Simulation summary

## Al₄GaIn₃N₈ (R-3m, rhombohedral)
r2SCAN results
lattice parameter along the a axis: 3.036 Å
c lattice constant: 60.23 Å

## Sn₂AlZr₅ (C2/c, monoclinic), neutral point defect V_Al, 32-atom cell, from the pure elements
PET-OMAD-S (machine-learned potential) results
defect formation energy: 2.97 eV

## PtBa₄P(001) (C2/c, monoclinic), 12.7 Å film
HSE06 results
DOS within ~0.2 eV of E_F: 0.706 states/eV per atom

## Cs2ThI6 (Fm-3m), (111) surface, 13.7 Å film
PBEsol results
surface formation energy: 0.04 J/m²

## V₂Mg₃O₈ (R-3m, rhombohedral)
PBEsol results
cell volume per atom: 11.1 Å³ per atom

## Sr₅Ge₂Sb (Fmmm, orthorhombic), neutral point defect V_Ge, 32-atom cell
r2SCAN results
largest host-atom relaxation distance: 0.139 Å

## WTaTi₃C₅ (R3m, rhombohedral), neutral point defect V_C (site 4 of 5), 40-atom cell
r2SCAN results
mean outward NN displacement Δr around the defect: 0.068 Å
largest host-atom relaxation distance: 0.073 Å

## Au₄Ca₃ (R-3, rhombohedral)
r2SCAN results
DOS within ~0.4 eV of E_F: 0.410 states/eV per atom

## bixbyite In₂O₃ (Ia-3, cubic), point defect Mn_In (site 1 of 2), 1 in 16
PBEsol results
energy of substitution: 0.50 eV

## AlB₂PAs₂(100) (Imm2, orthorhombic), 7.0 Å film
WC results
ionization energy: 5.42 eV

## GaSb(11-20) (R-3m, rhombohedral), 8.7 Å film
HSE06 results
theoretical VBM–CBM gap: 0.82 eV
expt.: bulk GaSb (sphalerite, F-43m): band gap 0.72 eV (at Γ)

## Mg2Hg3Zn2SbTe6 (P1), far pair
optB88-vdW results
remark: doubtful: the cells may differ in a second way, such as a distortion that only some of them made, so their differences needn't come from the stated change
theoretical max. energy gap near E_F: 0.471 eV